When the Mg–O complex (Mg(B)–O(N)) in h-boron nitride (at the measured lattice, charge +1, spin 1/2, about Cs symmetry, nucleus: N with 2 B at 1.42 to 1.43 Å and 1 Mg at 1.95 Å, with the most spin, mean of 2 alike) is calculated with HSE06, the isotropic ¹⁴N hyperfine coupling a is 43.3 MHz, the axial ¹⁴N hyperfine coupling b (A∥ = a + 2b) is 21.3 MHz, the quadrupole coupling eQVzz/h of ¹⁴N is 1.99 MHz, the field-gradient asymmetry η is 0.59, the net spin on the atom (in its Voronoi cell) is 0.407 electrons and the net s spin on the atom (in its PAW sphere) is 0.021 electrons.
When the C–Ge complex (C(N)–Ge(Al)) in AlN (aluminium nitride) (charge -1, spin 1/2, about Cs symmetry, nucleus: N with 3 Al at 1.86 to 1.87 Å and 1 Ge at 2.05 Å, 2.05 Å from the atom with the most spin) is calculated with DD-PBE0 on HSE06 geometries (remark: this charge is never the stable one), the isotropic ¹⁴N hyperfine coupling a is 64.3 MHz, the axial ¹⁴N hyperfine coupling b (A∥ = a + 2b) is 5.32 MHz, the quadrupole coupling eQVzz/h of ¹⁴N is 1.17 MHz and the net spin on the atom (in its Voronoi cell) is 0.126 electrons.